First-principles data

The etch step (*Ge)2(*GeH)Ge(OH) + H2O(g) + H2O(g) → (*Ge)2Ge(OH)2 + *GeH2 + H2O(g) (H2O breaking the Ge-Ge dimer bond, with a second H2O as the proton's relay) on H-terminated Ge(100)-(2×1) (one H per dimer atom) (supercell cross-section 1.28 nm²) was studied in r2SCAN+rVV10, where its Δμ⊥ per cell (outward positive, post-step minus pre-step surface, any gas product gone) equals -0.04 e Å. The reaction H2O → OH* + H* (dissociative adsorption) on clean Si(100) with a buckled-dimer p(2×2) reconstruction (slab area 1.18 nm² per cell) was studied in r2SCAN+rVV10, where its outward dipole change Δμ per cell (TS − initial surface) equals 0.32 e Å, its Hirshfeld charge on the reacting O atom in the transition state equals -0.18 e and its Hirshfeld charge on the reacting H atom in the transition state equals 0.05 e. Within r2SCAN+rVV10, the etch step (*N)3SiF + H(g) → (*N)2SiF• + *NH (H• breaking the Si-N back bond, from the N side) on a-Si3N4 (4.3 F nm⁻², 4.3 NH nm⁻²) (initial Si coordination: F at 1.58, N at 1.73, N at 1.77, N at 1.80 Å, bond broken: 1.73 Å, lateral cell area 1.16 nm²) (remark: one patch of a glass that a learned potential made; one site of one small amorphous model; the saddle covers only a later part of the step; the surface is metastable, as it has a lower form) is found to have a dipole change Δμ per cell along the outward surface normal (TS minus starting surface) of 0.29 e Å, a Hirshfeld charge on the reacting N atom at the transition state of -0.31 e, a Hirshfeld charge on the reacting Si atom at the transition state of 0.55 e and a Hirshfeld charge on the reacting H atom at the transition state of 0.12 e. Within r2SCAN+rVV10, the etch step CHF3(g) → CF2 (near the surface, with no covalent bond to it) + F (on 1 C) + H (on 1 C) (CHF3 breaking its C-F bond) on bare diamond(100) surface in its (2×1) symmetric-dimer reconstruction (supercell cross-section 1.01 nm²) (remark: other bonds change too; r2SCAN+rVV10's magnetism here may be an artefact) is found to have a dipole change Δμ per cell along the outward surface normal (TS minus starting surface) of 0.32 e Å.